Q: What does r²SCAN with HSE06 band edges give for an iron dopant on a lanthanum site in hexagonal La2O3 (P-3m1, No. 164) (chemical potentials referenced to the elemental phases) (remark: not checked against measurements)?
A: The formation energy with the Fermi level at midgap is 5.68 eV and the thermodynamically stable charge state at EF = E_VBM + Eg/2 is 0.00 e.

Task: estimate the r²SCAN result for a Ga atom (bonded to 4 O; 3.20 Å from the defect) at an O vacancy (charge +2; the missing O was bonded to 2 In, 1 Ga and 1 Zn; nearest metals Zn at 2.2 Å, Ga at 2.3 Å, In at 2.5 Å, In at 2.5 Å and Ga at 3.2 Å) in amorphous multicomponent oxide with In, Ga and Zn cations in a mole ratio of 4:1:1 (remark: such values missed their lab check; a learned potential made the glass; includes a lasting rearrangement of the glass).
Answer: ⁷¹Ga QCC (C_Q) 13.5 MHz and EFG asymmetry parameter η 0.37

Task: estimate the HSE06 + one-dimensional multiphonon theory result for N on Si's site next to Se on Si's site in diamond cubic Si (Fd-3m) (net spin 0 μB at charge +1 and 1 μB at charge 0) (remark: depends on the cell's size; other routes probably dominate; such values missed their lab check badly, and real capture can be far faster).
Answer: direct multiphonon electron capture cross-section at 300 K, charge state +1 2e-14 cm², direct multiphonon electron capture cross-section at 150 K, charge state +1 2.6e-14 cm², direct multiphonon electron capture cross-section at 450 K, charge state +1 1.8e-14 cm², direct multiphonon electron capture coefficient at 300 K for the defect in charge state +1 4.1e-07 cm³/s and local Arrhenius activation energy of the electron-capture cross-section σn at about 300 K, trap charge +1 before capture -0.01 eV

Task: estimate the HSE06 on r²SCAN geometries result for an O atom (bonded to 1 In and 2 Ga; 3.89 Å from the defect) at an O vacancy holding two H (charge 0; as two H on metals; the missing O was bonded to 4 In; nearest metals In at 2.1 Å, In at 2.2 Å, In at 2.5 Å, In at 2.5 Å and Ga at 3.6 Å) in amorphous multicomponent oxide with In, Ga and Zn cations in a mole ratio of 3:1:2 (remark: such values missed their lab check; a learned potential made the glass).
Answer: ¹⁷O quadrupole coupling C_Q (eQV_zz/h) 5.22 MHz

Task: estimate the harmonic transition-state theory on r²SCAN+rVV10//rev-vdW-DF2 result for Al(CH3)2Cl* → Al(CH3)2* + Cl* over Al-terminated Al3Ti(110) in the presence of 3.6 CH3CH(CH3)O per nm² (surface cell area 1.4 nm²) (remark: the same calculation in rev-vdW-DF2 missed its lab check on clean surfaces' barriers; the saddle has no imaginary mode on a rigid slab; the layer rearranges into a higher form than its reference, and a lower one may exist; any barrier to entering the layer is left out; may be too fast, as any rise to the separated fragments isn't counted).
Answer: log10 of the unblocked reaction probability per gas-surface encounter at 300 °C (no blocking by the layer) -2.3

Q: What does HSE give for Tc on Si's site in α-quartz SiO2 (P3221) (charge -1, spin 2, about C2 symmetry, nucleus: Si with 4 O at 1.58 to 1.63 Å, 3.19 Å from the atom with the most spin, mean of 2 alike) (remark: the isotropic part lacks core polarization)?
A: The eigenvalue of A(²⁹Si) closest to zero is -4.93 MHz, the ²⁹Si hyperfine parameter A2 (principal values ordered by magnitude) is -5.32 MHz and the ²⁹Si HF tensor principal value Aii (largest in magnitude) is -7.17 MHz.

Q: What does ωB97M-V/SMD//B3LYP-D4 give for the aqueous cleavage of the Si-O bond of SiF-O at a corner of the prism Si6O9, on the edge between its two triangles, whose other corners bear H (a cluster model of SiO2) by HF (3 further explicit waters, etchant at 1 mol/L, associative path) (remark: this method missed its lab check)?
A: The gas-phase electronic energy term in the Gibbs free energy barrier ΔG‡ at 25 °C is 63.5 kJ mol⁻¹, the continuum solvation component of the Gibbs free energy barrier at 25 °C is -67.5 kJ mol⁻¹, the zero-point vibrational energy (ZPVE) contribution to the Gibbs energy of activation at 25 °C is 3.6 kJ mol⁻¹, the thermal contribution to the activation enthalpy (excluding zero-point energy) at 25 °C is 2.8 kJ mol⁻¹ and the entropy correction (-TΔS) to the Gibbs activation energy at 25 °C is 47.7 kJ mol⁻¹.

Task: estimate the r²SCAN result for a pair made of a nitrogen dopant on an oxygen site and an aluminum dopant on a germanium site in α-quartz GeO2 (P3121, No. 152) (charge +1, C1 symmetry, atom: the defect's N, with 1 O, 1 Ge and 1 Al as neighbours).
Answer: on-site IFC along the stiffest principal axis (rest of the lattice fixed) 43.4 eV/Å², on-site IFC (intermediate axis, other atoms fixed) 21.4 eV/Å² and on-site force constant along the softest direction (all other atoms fixed) 6.86 eV/Å²

Q: What does r²SCAN-D4/SMD//B3LYP-D4 give for aqueous-phase Si–C scission by H3PO4 in the SiF3-CH2SiH3 cluster model of SiC or SiCO (3 additional explicit water molecules, 1 M etchant, associative mechanism) (remark: this method missed its lab check)?
A: The free energy of activation ΔG_act (25 °C, max. rise from reactants or any prior minimum) is 133.7 kJ mol⁻¹ and the log10(k_Eyring/s⁻¹) per bond at 25 °C with 1 mol/L etchant is -10.6.

Q: What does r²SCAN give for interstitial Cl in TiAlN2 (I41/amd) (another low site, Cl takes a site of N and pushes that atom out, Cl next to 3 Al and 3 Ti and 5 N, host N displaced off the lattice sites, 0.10 Å from the nearest ideal N site)?
A: The d_min(Cl-Al) is 2.28 angstrom, the d_min(Cl-Ti) is 2.29 angstrom and the d_min(Cl-N) is 2.74 angstrom.

Task: estimate the rev-vdW-DF2 result for the reaction Hf(MeCp)2* + H* → Hf(MeCp)* + MeCpH* on Si-terminated HfSi(210) (axes b < c < a) (MeCpH: 1-methylcyclopentadiene) (remark: this method missed its lab check; a lower minimum lies just before the saddle; only an estimate, as no saddle converged).
Answer: energy barrier measured from the isolated adsorbed reactants 0.55 eV

Task: estimate the binary-encounter-Bethe (BEB) theory on G0W0 levels//ωB97X-D3(BJ) result for gaseous Mo(CO)3 (name: tricarbonylmolybdenum) (remark: not checked against measurements).
Answer: maximum total electron ionization cross section σ_max 16.1 Å² and electron energy at which the ionization cross section peaks 81 eV